First-principles data

[r²SCAN] Ti2AlN in P63/mmc, MAX-phase structure, in tension along [0001], other stresses relaxed: strain perpendicular to both the pulling direction and [2-1-10] at 1% axial extension = -0.2 %, strain perpendicular to both the pulling direction and [2-1-10] at 2.5% axial extension = -0.5 %, strain perpendicular to both the pulling direction and [2-1-10] at 5% axial extension = -0.9 %, strain perpendicular to both the pulling direction and [2-1-10] at 7.5% axial extension = -1.2 %, strain perpendicular to both the pulling direction and [2-1-10] at 10% axial extension = -1.5 %, strain perpendicular to both the pulling direction and [2-1-10] at 12.5% axial extension = -1.7 %
[RPBE//rev-vdW-DF2] reaction Ru(C6H6)(chd)* → Ru(C6H6)* + chd* on Al-terminated RuAl(100) precovered with 1.9 CH3CH(CH2)CH3 per nm², 1.61 nm² cell, chd: 1,3-cyclohexadiene (remark: no saddle, and the path may rise further): apparent barrier along the proposed path, referenced to the gas-phase reactant = 4.27 eV
[HSE06] C on O's site with added H near the interface of amorphous HfO2 on amorphous InGaZn4O7, 3.7 Å into the amorphous InGaZn4O7 from interface 1 (remark: one site in one model; includes a wider rearrangement of the stack; an unsure charge correction; the passivant doesn't stay bonded at the defect; not checked against measurements): ΔE_pass relative to H2 molecules, E_F at mid-gap of a-InGaZn4O7 (negative = exothermic) = -2.37 eV
[RPBE] diffusion of the pair of substitutional W and a vacancy on Si sites in bulk C54 TiSi2 (remark: not checked against measurements): migration activation energy = 0.90 eV
[rev-vdW-DF2//r2SCAN+rVV10] Si(100)-(2×1):Cl with one Cl per dimer atom, etch step (*Si)2(*SiCl)CCl + HCl(g) → (*Si)2CHCl + *SiCl2 (HCl breaking the C-Si dimer bond; C in place of the reacting Si atom), 1.18 nm² surface cell (remark: r2SCAN+rVV10 missed its lab check on barriers; a lower path may exist): forward barrier from the adsorbed state = 1.66 eV, barrier height relative to the separated reactants = 1.52 eV, back-reaction barrier = 2.78 eV, E_a,overall (largest value of later-state energy minus earlier-state energy) = 1.66 eV
[PBEsol at r2SCAN's lattice] aluminum nitride (AlN), Si_Al-Sc_Al associate, charge +1, C1 symmetry, atom: the defect's Si, with 4 N as neighbours: Einstein wavenumber ν̃_E in the stiffest direction with the remaining atoms held fixed = 563 1/cm
[r2SCAN-D4//rev-vdW-DF2] gaseous Mg2(C8H11N2)2(tBu)2 in the saturated vapor over solid Mg2(C8H11N2)2(tBu)2 (C8H11N2 has SMILES CC(C)N=Cc1ccc[n-]1), 1 formula unit per primitive cell of the P-1 molecular crystal (remark: the same calculation in rev-vdW-DF2 missed its lab check on differences between like compounds; melting and decomposition are ignored; this method overstates metal-organics' vapor pressures, on average over tenfold): mole fraction x at the 1 Torr vapor-pressure temperature = 0.71
[HSE06] 4H-SiC in P63mc, Cd on Si's site, 4H polytype, charge 0, spin 1, on the hexagonal site of Si, about Cs symmetry, nucleus: Cd with 4 C at 2.11 to 2.20 Å, part of the defect, 2.18 Å from the atom with the most spin (remark: the isotropic part lacks core polarization): ¹¹¹Cd principal hyperfine coupling of smallest magnitude = 284 MHz, intermediate-magnitude principal value of the ¹¹¹Cd hyperfine tensor = 286 MHz, ¹¹¹Cd principal hyperfine coupling of largest magnitude = 411 MHz
[RPBE//rev-vdW-DF2] reaction Co(tmeda)Cl2* → CoCl2* + tmeda* on Si-terminated CoSi2(111) precovered with 2.7 N(CH3)2 per nm², 1.49 nm² cell, tmeda: tetramethylethylenediamine (remark: the clean surface was searched harder than the layer; DFT didn't follow the whole path; it binds differently on the clean surface; further bonds break past the saddle; the top lies below the separated reactants or products): transition-state energy relative to that on the clean surface, both referenced to the gas phase = 0.68 eV
[DD-PBE0 on HSE06 geometries] HfZrO4 in Pc, Al on Hf's site next to N on O's site, polar orthorhombic phase, Hf and Zr in alternate (001) planes, charge +1, spin 1/2, on the O site with 2 Hf and 1 Zr at a mean 2.11 Å, about C1 symmetry, nucleus: N with 1 O at 1.40 Å, 1 Al at 1.93 Å and 1 Zr at 2.36 Å, part of the defect and with the most spin: ¹⁴N isotropic hyperfine coupling constant = 30.6 MHz, ¹⁴N anisotropic hyperfine constant b (A∥ = a + 2b) = 41.7 MHz, quadrupolar coupling constant C_Q for nitrogen-14 = -6.65 MHz, net spin within the atom's Voronoi cell = 0.804 electrons
[HSE06] hexagonal lanthana, O_i-O_i associate, charge -1, spin 1/2, about C1 symmetry, nucleus: O with 4 La at 2.34 to 2.42 Å and 1 O at 2.49 Å, 2.49 Å from the atom with the most spin (remark: this charge is never the stable one): principal component of A(¹⁷O) with the smallest absolute value = -3.02 MHz, ¹⁷O A-tensor eigenvalue of intermediate magnitude = -3.15 MHz, largest-magnitude principal value of the ¹⁷O hyperfine tensor = -52.0 MHz, core-polarisation term of the isotropic ¹⁷O HFCC = 14.0 MHz
[LAK on r2SCAN geometries] indium zinc oxide (amorphous, 1 In per 3 Zn), H atom (neighbours Zn at 1.65 Å (which has 4 O), Zn at 1.77 Å (5 O); nearest O at 2.38 and 2.58 Å) at interstitial H (charge -1; as H on metal; nearest metals Zn at 1.7 Å, Zn at 1.8 Å, Zn at 2.4 Å, Zn at 3.0 Å and Zn at 3.3 Å) (remark: such values missed their lab check, which had only other elements; a learned potential made the glass; it may ionize in a larger cell; usually not the lowest form at this charge): ²H quadrupole coupling constant C_Q = 0.063 MHz, asymmetry η_Q of the quadrupole coupling tensor = 0.24